Computed values

- CoRu8 (I4/mmm, #139): r2SCAN calculated Eg 0.0 eV
- RbC6 (P63/mmc): r2SCAN crystal density 2.90 g/cm3, signed distance to the hull of all other phases (positive above) 10 meV/atom, atomization energy per atom 6.68 eV per atom, total density of states (TDOS) at EF 0.23 per eV per atom
- Tm(SeO3)Cl (Pnma): r2SCAN+rVV10 atomic volume 17 Å³ per atom
- Pd2InSe3 (P-3m1, #164): r2SCAN calculated Eg 0.0 eV
- ScInTe3 (Cmc2_1, #36): HSE06 assured valence-band density of states effective mass at the HSE06 level 0.36 mₑ, in-plane averaged mh* at the HSE06 level 0.403 mₑ
- HfVO4 (C2/m, #12): Boltzmann equation in r2SCAN+U r2SCAN+U coherence fraction κC/(κP + κC) at 300 K 4.35 %, r2SCAN+U average phonon linewidth-to-frequency ratio at 300 K 2.3 %
- Bi2GeTe4 (R-3m): vdW-DF-cx calculated minimum direct energy gap 0.46 eV [experiment: band gap 0.18 eV]
- HfV2O6 (Pbcn, #60): r2SCAN+U G-modulus 94 GPa, modulus of elasticity in tension 241 GPa